Computed values

Lu2CN2O2 [P63/mmc] | DD-RSH-CAM | calculated band-gap energy: 6.26 eV
Pb2AlNbO6 [Fm-3m], +3.6% shear strain between [001] and [110] | PBEsol0 | calculated band-gap energy: 4.43 eV
HfTiVInC [Pmmm] | vdW-DF2 | calculated band-gap energy: 0.00 eV
tripotassium phosphide [P6_3/mmc, no. 194], (0001) biaxial strain, ε = +1.2% | HSE | calculated band-gap energy: 0.80 eV